At the B2GP-PLYP-D3(BJ)//ωB97X-D3(BJ) level, the electron-induced heterolytic cleavage SiH₂(NH₂)₂ → SiH(NH₂)₂⁺ + H⁻ in the gas phase (remark: not checked against measurements) shows a reaction threshold energy from thermochemistry at 0 K of 9.17 eV.
According to r²SCAN-D4//ωB97X-D3(BJ), the ionizing electron–SiH(NiPr₂) collision in the gas phase that yields the SiH cation, a neutral NiPr₂ fragment and 2 free electrons (remark: not checked against measurements) has a reaction threshold energy from thermochemistry at 0 K of 12.00 eV.
At the r²SCAN-D4//ωB97X-D3(BJ) level, the electron-induced heterolytic cleavage FeI₂(CO) → FeI(CO)⁺ + I⁻ in the gas phase (remark: not checked against measurements) shows a reaction threshold energy from thermochemistry at 0 K of 7.53 eV.
According to B2GP-PLYP-D3(BJ)//ωB97X-D3(BJ), the gas-phase dissociative ionization e⁻ + BMe3(AsH3) → BMe3 + AsH3⁺ + 2 e⁻ (remark: not checked against measurements) has a reaction threshold energy from thermochemistry at 0 K of 9.71 eV.